At the r2SCAN+rVV10 level, AgScP2S6 [P-31c] shows a S release energy relative to solid S of 0.50 eV per S atom and a mass fraction released as S in the first step of 35.4 %.

According to r2SCAN+rVV10, K₂TiS₃ [Cmcm, orthorhombic] has a S release energy relative to solid S of 1.60 eV per S atom and a mass fraction released as S in the first step of 5.6 %.

According to r2SCAN+rVV10, ScInS₂ [R3̄m, rhombohedral] (remark: the crystal is unstable) has a S release energy relative to solid S of 1.04 eV per S atom.

According to r2SCAN+rVV10, K₂MgZrS₄ [P2/m, monoclinic] has a S release energy relative to solid S of 2.40 eV per S atom and a mass fraction released as S in the first step of 10.0 %.

According to r2SCAN+rVV10, Rb₂Ac₃AsS₄ [R3̄m, rhombohedral] (remark: the crystal is unstable) has a S release energy relative to solid S of 3.83 eV per S atom.